- Ru diffusion along the Rh(111)/O-terminated α-quartz SiO2(0001) coincidence interface, 13:4 heterointerface supercell, azimuthal angle 13.9°, misfit strain of -1.5% and -1.5% accommodated in SiO2: RPBE (remark: the same calculation in r2SCAN missed its lab check; an idealized interface) activation energy for migration of the Ru–vacancy pair on Rh sites along [-101] 2.68 eV, activation energy for migration of the Ru–vacancy pair on Rh sites along [1-21] 2.68 eV, Ru interstitial/interstitialcy migration energy, [-101] direction 1.60 eV, Ru interstitial/interstitialcy migration energy, [1-21] direction 1.60 eV
- Ru diffusion along the coincidence interface of Rh(111) with Si-terminated 3C-SiC(111), 4:3 heterointerface supercell, azimuthal angle 30°, misfit strain of 0.7% and 0.7% accommodated in SiC: DFT (PBEsol) (remark: the same calculation in r2SCAN missed its lab check; an idealized interface) activation energy for migration of the Ru–vacancy pair on Rh sites along [-101] 2.12 eV, activation energy for migration of the Ru–vacancy pair on Rh sites along [1-21] 2.12 eV